formula & case & method & remark & electron energy at the peak of the ionization cross section [eV] \\
\hline
gaseous SiEtCl3 & name: trichloro(ethyl)silane & binary-encounter-Bethe (BEB) theory on G0W0 levels//ωB97X-D3(BJ) & not checked against measurements & 70 \\
gaseous GeH3(OtBu) & name: (tert-butoxy)germane & binary-encounter-Bethe (BEB) theory on G0W0 levels//ωB97X-D3(BJ) & not checked against measurements & 73 \\
gaseous Bi(NMe2)3 & name: tris(dimethylamido)bismuth & binary-encounter-Bethe (BEB) theory on G0W0 levels//ωB97X-D3(BJ) & not checked against measurements & 70 \\